clean Ti(0001) surface, surface Ti atom (bonded to H and 9 Ti; 0.1 Å below the adsorbate-free surface's top heavy atom) beside reacted EtOH (split into C2H5O (on Ti) and H (on Ti)), adsorbed at a surface density of 0.84 × 10¹⁴ per cm²
functional: r2SCAN+rVV10
remark: other products may be lower
r(Ti-H): 1.84 Å
smallest bond length d(Ti–Ti): 2.75 Å
Ti-Ti bond length (max): 2.93 Å

β-Si3N4(0001) with 6.0 surface NH2 and 6.0 surface NH species per square nanometre, reaction N-H* + Fe(iPr-amd)2 → N-Fe(iPr-amd)* + HiPr-amd (first ligand exchange; iPr-amd = N,N'-diisopropylacetamidinato), in-plane supercell area 1.50 nm²
functional: ωB97M-V//r2SCAN+rVV10
remark: r2SCAN+rVV10 missed its lab check on barriers
transition-state energy relative to the adsorbed state: 0.52 eV
ΔE‡ measured from the infinitely separated reactants: -0.54 eV
ΔE‡_rev, largest rise from a minimum to a saddle: 0.27 eV
overall energy barrier including desorption (largest rise from any state to a later one): 1.25 eV

Ru(0001), with a full layer of H in fcc hollows, Si atom (bonded to H and N, and to 3 Ru of the surface) of intact adsorbed SiH3(NMe2), coverage 0.99 per nm²
functional: RPBE ΔSCF on r2SCAN+rVV10 geometries
remark: not checked against measurements
core-level Si 2p3/2 binding-energy shift (relative to Si bonded to 3 H and N in gaseous SiH3(NMe2), after adding the adsorbate-free surface's work function): -1.36 eV

tetragonal SrTiO3, Tc dopant on a Ti site (TcTi), charge -1, S = 1, approximately C2h symmetry
functional: DD-PBE0 on HSE06 geometries
remark: some of the distortion may be the host's own
total spin population on the O atoms: 0.48 electrons
total spin population on the Sr atoms: 0.00 electrons
total spin population on the Tc atoms: 1.68 electrons
total spin population on the Ti atoms: -0.16 electrons

SiHCl2 adsorbed on Si-terminated CoSi2(111) precovered with 3.4 (EtCp) per nm², 1.49 nm² cell
functional: rev-vdW-DF2
remark: the layer has a lower arrangement that the search missed
shortest Si-Co distance (adsorbate Si, surface Co): 2.27 Å
shortest Si_ads–Si_surf distance: 2.70 Å
maximum Cl–Si bond distance in the adsorbate: 2.17 Å
intra-adsorbate Si–H bond length: 1.49 Å

MgO in Fm-3m, Ga on Mg's site next to interstitial H, charge -2
functional: DFT (r2SCAN)
remark: such values missed their lab check
initial-state O 1s core-level binding-energy shift relative to the perfect crystal, averaged over 3 atoms 2.1 Å from the defect center: -1.66 eV
initial-state chemical shift of the oxygen 1s binding energy for one atom 2.9 Å from the centre of the defect, referenced to the perfect lattice: -1.31 eV
initial-state O 1s core-level binding-energy shift relative to the perfect crystal, averaged over 3 atoms 3.0 Å from the defect center: -1.54 eV

monoclinic HfO2(-111) fluorinated to 18.3 F atoms/nm², C atom (bonded to 3 H and N; one of 8 alike) of intact adsorbed Zr(NMe2)4, adsorbed at a surface density of 0.76 × 10¹⁴ per cm²
functional: r2SCAN ΔSCF on r2SCAN+rVV10 geometries
remark: its lab check passed, but had no case like this; the surface is metastable, as it has a lower form; a bond of the surface opens
E_B(C 1s) (adsorbate-free surface E_vac = 0, calibrated to one experimental line): 292.26 eV

m-ZrO2, Hf dopant on a Zr site complexed with a N dopant on an O site (HfZr–NO), charge +2, spin 1/2, on the O site with 3 Zr at a mean 2.09 Å, about C1 symmetry, nucleus: Zr with 7 O at 2.03 to 2.29 Å, 3.12 Å from the atom with the most spin
functional: PBEsol on HSE06 geometries
remark: the isotropic part is numerically unsure by about 3 MHz; the isotropic part lacks core polarization
⁹¹Zr isotropic hyperfine coupling constant: -19.8 MHz

a-InGaZnO4 cooled at a rate of 3 × 10¹² K/s, In atom (with a share of the trapped electrons; neighbours O at 2.07, 2.14, 2.20, 2.28 and 2.43 Å; nearest metal In at 2.85 Å; 1.89 Å from the defect) at an O vacancy with one H 2.9 Å away (charge -1; as H on metal; the missing O was bonded to 3 In; the metals nearest to the vacant site are In at 1.9 Å, In at 1.9 Å, In at 2.0 Å, Zn at 2.9 Å and Ga at 3.5 Å)
functional: LAK ΔSCF on r2SCAN geometries
remark: not checked against measurements; a learned potential made the glass; metals trap two of the electrons, and in HSE06 such forms are almost never as stable as charge +1; includes a lasting rearrangement of the glass; without the cell's charged background, about 0.2 eV higher per unit of positive charge
In 3d XPS binding energy shift vs. the mean over In atoms in the defect-free film: -0.52 eV

Ge(111), with one Br on each top Ge atom, etch step (*Ge)3GeBr + HF(g) → (*Ge)3GeF + HBr(g) (HF replacing Br), 1.25 nm² cell
functional: r2SCAN+rVV10
product-state length of the new Ge-F bond: 1.74 Å

an interstitial O2 molecule in amorphous Ga-Zn oxide (Ga:Zn = 2:1), at a site beside a void where it rests at charge 0 as a triplet O2 molecule, with O bonded to no metal, and O bonded to no metal
functional: DFT (r2SCAN)
remark: a learned potential made the glass; not checked against measurements, and a related check on crystals missed; one site in one model
effective correlation energy U: -0.29 eV

Al7BN8 in Cm, Pt dopant on an Al site (PtAl), atomically ordered alloy, substitution at the 4b Wyckoff site, 4 neighbouring N atoms, average site–N distance 1.90 Å
functional: r2SCAN with HSE06 band edges
remark: spin-orbit coupling matters here, and is left out; less sure for a partly filled d or f shell; an unsure finite-size correction; the host's gap may be too narrow
(-2/-3) defect level above the top of the valence band: 3.56 eV
(-2/-3) defect level below the bottom of the conduction band: 1.53 eV

amorphous multicomponent oxide with In, Ga and Zn cations in a mole ratio of 2:3:1, In atom (bonded to 7 O; to 6 O without the defect; 3.33 Å from the defect) at an O vacancy with one H 6.0 Å away (charge -1; as H on metal; the missing O was bonded to 1 In and 2 Ga; the metals nearest to the vacant site are In at 2.0 Å, Zn at 2.3 Å, Ga at 2.5 Å, Ga at 3.0 Å and In at 3.1 Å)
functional: LAK on r2SCAN geometries
remark: such values missed their lab check, which had only other elements; a learned potential made the glass; it may ionize in a larger cell; metals trap two of the electrons, and in HSE06 such forms are almost never as stable as charge +1
nuclear quadrupole interaction constant C_Q(¹¹⁵In): 200 MHz

amorphous In-Ga-Zn oxide (In:Ga:Zn = 2:1:1), O atom (bonded to 3 In and 1 Zn; to 2 In and 1 Zn without the defect; 3.20 Å from the defect) at an O vacancy with one H 2.6 Å away (charge -1; as H on metal; the missing O was bonded to 1 In, 1 Ga and 2 Zn; the metals nearest to the vacant site are Ga at 1.6 Å, In at 1.7 Å, Zn at 2.2 Å, Zn at 2.3 Å and Zn at 3.6 Å)
functional: DFT (r2SCAN)
remark: such values missed their lab check; a learned potential made the glass; metals trap two of the electrons, and in HSE06 such forms are almost never as stable as charge +1
electric quadrupole coupling constant C_Q of the O-17 nucleus: 4.22 MHz
quadrupole asymmetry parameter η: 0.58

amorphous In-Zn-O with In:Zn = 1:1, O atom (bonded to 3 In and 1 Zn; 3.06 Å from the defect) at an O vacancy holding one H (charge +1; as H on metal; the missing O was bonded to 2 In and 2 Zn; nearest metals Zn at 1.9 Å, In at 2.1 Å, Zn at 2.6 Å, In at 3.0 Å and In at 3.6 Å)
functional: LAK on r2SCAN geometries
remark: such values missed their lab check; a learned potential made the glass
electric quadrupole coupling constant C_Q of the O-17 nucleus: -1.67 MHz

Si-I, substitutional Se atom complexed with the F interstitial (Se_Si–F_i), net magnetization 0 μB (q = +1), 1 μB (q = 0)
functional: HISS
remark: it has rearranged away from the named sites; such barriers missed their lab check, and real ones can be far lower
classical barrier to electron trapping by the defect in charge state +1, from configuration-coordinate curves: 0.03 eV
Marcus electron-capture barrier, q = +1: 0.02 eV

NiSi in Pnma, free-standing 1.17 nm thick (010) film, 7 atomic layers, with 3.5 Cl atoms/nm² adsorbed in an ordered layer on the top face
functional: DFT (r2SCAN)
remark: not checked against measurements
adsorption energy per Cl atom relative to ½ Cl2 (negative = bound, no ZPE): -2.28 eV

Zr in P63/mmc, interstitial Be (Be_i) diffusion
functional: PBEsol on r2SCAN geometries
remark: not checked against measurements
formation energy of the highest transition state for Be migration, referenced to bulk Be: 2.00 eV

Ti_Ga + H near the interface of amorphous HfO2 on amorphous InGaZnO4, in the amorphous InGaZnO4, 2.9 Å away from interface 1
functional: DFT (r2SCAN)
remark: one site in one model; not checked against measurements
E_bind (> 0 if bound) relative to interstitial H 5.8 Å into amorphous InGaZnO4, E_F at VBM (a-InGaZnO4): -0.64 eV
H dissociation energy to interstitial H 5.8 Å into a-InGaZnO4, E_F at mid-gap of a-InGaZnO4: -0.64 eV
H binding energy relative to interstitial H 5.8 Å into a-InGaZnO4, positive if bound, E_F at the CBM of a-InGaZnO4: -0.64 eV

Ag in Fm-3m, W_Ag at the 1/2⟨110⟩ edge dislocation, dislocation with b = 1/2⟨110⟩ lying along ⟨112⟩ in the (111) slip plane, defect–image distance 9.9 Å along the line
functional: r2SCAN on PBEsol geometries
remark: this method missed its lab check; only the best place tried, as it's hardly bound or is repelled
segregation energy to the dislocation, sign chosen so that positive means attraction: -0.02 eV

Ti–O bond cleavage in Ti(OH)3-OTi(OH)3 (a cluster model of TiO2) by F⁻ in aqueous solution, explicit solvation by 3 further H2O, 1 mol dm⁻³ etchant, mechanism in which the metal first coordinates the new ligand
functional: r2SCAN-D4/SMD//B3LYP-D4
remark: this method missed its lab check; the change with temperature is unreliable; the metal has fewer neighbors than in many solids, so may react far more easily than its film; the metal may hold too few waters; ωB97M-V's barriers on metals are below measured ones; forms with a further bridge, which can be much lower, were left out
per-bond log10 TST rate (rate in s⁻¹) for 1 M etchant at T = 80 °C: 5.6

a 6-layer stack of BN in Ab Ca Ab Ca Ab Bc stacking, sites lettered from the bottom, anions in capitals
functional: r2SCAN+rVV10
remark: not checked against measurements
average electrostatic potential at the atoms of layer 2 relative to those of layer 1 (layers numbered from the bottom): -90.2 mV
electron transfer into layer 2 from the underlying layer 1: 2.99 ×10¹² cm⁻²
average electrostatic potential at the atoms of layer 3 relative to those of layer 2 (layers numbered from the bottom): 118.9 mV
electron transfer into layer 3 from the underlying layer 2: -3.29 ×10¹² cm⁻²
average electrostatic potential at the atoms of layer 4 relative to those of layer 3 (layers numbered from the bottom): -117.4 mV
electron transfer into layer 4 from the underlying layer 3: 3.31 ×10¹² cm⁻²

InP in F-43m, ordered Be-for-In substitution (1 per 8 In sites), F-43m In7BeP8 cell, zero net charge, [111] tensile loading, transverse and shear stresses relaxed
functional: DFT (r2SCAN)
Cauchy stress at 1% tensile strain: 0.95 GPa
Cauchy stress at 2.5% tensile strain: 2.40 GPa
Cauchy stress at 5% tensile strain: 4.80 GPa
Cauchy stress at 7.5% tensile strain: 7.02 GPa
Cauchy stress at 8.8% tensile strain: 7.69 GPa
Cauchy stress at 10% tensile strain: 8.22 GPa

amorphous HfO2/monolayer WS2 stack, O atom (bonded to 4 Hf at 2.06 to 2.44 Å; 4.2 Å from the defect's centre; 4.1 Å into the amorphous HfO2 from the other interface) at an O vacancy (charge +2; 6.2 Å into the amorphous HfO2 from the interface) in a stack
functional: PBEsol ΔSCF on HSE06+D3(BJ) geometries
remark: atoms' shifts narrowly missed their lab check; one small model of the interface; includes a wider rearrangement of the stack
O 1s BE shift vs. the same atom without the defect: 0.82 eV
O 1s core-level shift in the initial-state approximation, with respect to the same atom in the absence of the defect: 0.91 eV
final-state contribution to the O 1s core-level shift relative to the same atom without the defect: -0.09 eV

amorphous In-Zn-O with In:Zn = 2:1, In atom (with a share of the trapped electrons; neighbours O at 2.18, 2.21, 2.24 and 2.31 Å; nearest metal In at 2.81 Å; 2.14 Å from the defect) at an O vacancy holding one H (charge -1; as H on metal; the missing O was bonded to 3 In and 1 Zn; nearest metals In at 1.9 Å, In at 2.1 Å, In at 2.6 Å, Zn at 2.7 Å and In at 2.9 Å)
functional: HSE06 ΔSCF on r2SCAN geometries
remark: not checked against measurements; a learned potential made the glass; it may ionize in a larger cell; metals trap two of the electrons, and in HSE06 such forms are almost never as stable as charge +1; without the cell's charged background, about 0.2 eV higher per unit of positive charge
In 3d XPS binding energy shift vs. the mean over In atoms in the defect-free film: -0.33 eV

thermal ALD of NiSi2 on Si-terminated NiSi2(111) from Ni(dmap)2, then SiH2I2, doses: 10 Pa for 2 s then 100 Pa for 10 s, with 5 s purges, dmap: 1-dimethylamino-2-propoxide
functional: a mean-field microkinetic model on r2SCAN+rVV10//rev-vdW-DF2 (worse than guessing on published processes)
remark: this model missed its lab check; growth from the precursor alone may be false; the model has no sink for the precursor's carbon, so any that stays limits growth; saturation is unsure, as dense layers rebuild the surface; no growth of NiSi2, with solid SiO2 favoured; that may be false, as this functional puts deposition too far uphill
net number of Ni atoms deposited per unit area per cycle at 200 °C: 0.00 atoms/nm²
net number of Si atoms deposited per unit area per cycle at 200 °C: 0.019 atoms/nm²

initially bare diamond(100), with symmetric dimers (2×1), after adsorbing 11.9 HF per nm², 1.01 nm² cell
functional: r2SCAN+rVV10
remark: r2SCAN+rVV10's magnetism here may be an artefact; this method missed its lab check on level shifts
vacuum level shift relative to the unmodified surface, referenced to the electrostatic potential deep in the slab: 0.22 eV

gas-phase protolysis Sc(MeCp)3 + CH3OH → Sc(CH3O)(MeCp)2 + MeCpH, MeCpH: 1-methylcyclopentadiene
functional: PBE0-D3(BJ)//ωB97X-D3(BJ)
remark: the same calculation in ωB97M-V missed its lab check on transition metals' reaction enthalpies
Δ_rH(298 K): -46.6 kJ mol⁻¹

α-GaN, B dopant on a Ga site complexed with a Mn dopant on a Ga site (BGa–MnGa), charge +2, spin 1, about Cs symmetry, nucleus: Ga with 4 N at 1.93 to 2.02 Å, 3.2 Å from the atom with the most spin, mean of 2 alike
functional: DD-PBE0 on HSE06 geometries
remark: the isotropic part lacks core polarization
A_iso(⁶⁹Ga): 19.3 MHz
dipolar hyperfine coupling T(⁶⁹Ga) (A∥ = A_iso + 2T): 1.61 MHz

the second intermediate in the aqueous cleavage of the Si-N bond of SiF3-NHSi(CH3)3 (a cluster model of SiCN) by acid hydrolysis with H3O⁺, 3 further explicit waters, etchant at 1 mol/L, associative path; at this point: adduct
functional: B3LYP-D4/C-PCM
r(Si–N_leaving): 1.821 Å
silicon–oxygen distance in the new bond: 1.706 Å
bond angle between the newly attached and departing groups: 121 °

bare (110)-oriented InAs substrate, etch step *InBr2 + HBr(g) → *InBr2-Br + H (on 1 Br) (HBr splitting its H-Br bond; once the site has reacted with 2 HBr), A_cell = 1.57 nm²
functional: HSE06-D3(BJ)//r2SCAN+rVV10
remark: its k-points omit Γ, so the gap may be too wide; the reference surface relaxed to a lower form; the saddle covers only a later part of the step; the site starts with other ligands than the equation's
calculated thin-slab band gap including surface states at the transition state: 1.87 eV

MgAl2O4 spinel in Fd-3m, P dopant on an O site (PO)
functional: DFT (r2SCAN)
remark: the spin is unsure
number of singly occupied orbitals in the +3 charge state: 0.0
number of singly occupied orbitals in the +1 charge state: 2
number of singly occupied orbitals in the 0 charge state: 1
number of singly occupied orbitals in the -1 charge state: 0.0
local magnetic moment on the P atom in charge state +1, within its PAW sphere: 0.70 μ_B
local magnetic moment on the P atom in charge state 0, within its PAW sphere: 0.34 μ_B